HISS predicts that a defect pair of a magnesium substitutional on gallium and a gallium vacancy defect (MgGa–VGa) in wurtzite GaN (spin-polarized, total moment 1 μB at charge state +1 and 0 μB at charge state 0) (remark: such values missed their lab check) has a luminescence band width at 0 K for capture of an electron by the defect with charge +1 of 0.45 eV and a luminescence band width at 0 K for capture of a hole by the defect with charge 0 of 0.43 eV.
HSE predicts that a boron-vacancy complex (BGe–VGe) in diamond-cubic Ge (#227) (spin-polarized, total moment 1 μB at charge state -2 and 0 μB at charge state -3) (remark: the pair isn't bound at some charges; less sure for a partly filled level; depends on the cell's size; such values missed their lab check) has a luminescence band width at 0 K for capture of an electron by the defect with charge -2 of 0.07 eV and a luminescence band width at 0 K for capture of a hole by the defect with charge -3 of 0.06 eV.
HISS predicts that Al on Si's site next to interstitial Cr in diamond cubic Si (Fd-3m) (net spin 4 μB at charge +1 and 5 μB at charge 0) (remark: such values missed their lab check) has a luminescence band width at 0 K for capture of an electron by the defect with charge +1 of 0.10 eV.
HSE predicts that a defect pair of a scandium substitutional on silicon and a scandium substitutional on silicon (ScSi–ScSi) in 4H-CSi (kk configuration on Si sites, total magnetic moment 0 μ_B for q = 0 and 1 μ_B for q = -1, metastable configuration for q = -1) (remark: the spin is unsure; may be a broken-symmetry spin state; such values missed their lab check) has a luminescence band width at 0 K for capture of an electron by the defect with charge 0 of 0.39 eV.
HSE predicts that a strontium substitutional on aluminum (SrAl) in 2H-AlN (spin-polarized, total moment 1 μB at charge state 0 and 0 μB at charge state -1) (remark: such values missed their lab check) has a luminescence band width at 0 K for capture of an electron by the defect with charge 0 of 0.50 eV.
r²SCAN predicts that a titanium substitutional on lanthanum (TiLa) in A-La2O3 (spin-polarized, total moment 0 μB at charge state +1 and 1 μB at charge state 0) (remark: the host also self-traps holes; such values missed their lab check) has a luminescence band width at 0 K for capture of a hole by the defect with charge 0 of 0.54 eV.
HSE predicts that a mercury substitutional on aluminum (HgAl) in α-Al2O3 (#167) (spin-polarized, total moment 1 μB at charge state +2 and 2 μB at charge state +1) (remark: such values missed their lab check) has a luminescence band width at 0 K for capture of an electron by the defect with charge +2 of 0.68 eV.
HISS predicts that a defect pair of a sulfur substitutional on oxygen and an oxygen vacancy defect (SO–VO) in beta-Ga2O3 (#12) (O sites with 3 Ga ligands, mean bond length 1.91 Å, and 3 Ga ligands, mean bond length 1.91 Å, net spin moment 0 μB when the charge is +2 and 1 μB when it is +1, metastable geometry at charge +2) (remark: one charge is never the lowest (negative U); one vibration describes it poorly; the host also self-traps holes; such values missed their lab check) has a luminescence band width at 0 K for capture of a hole by the defect with charge +1 of 0.50 eV.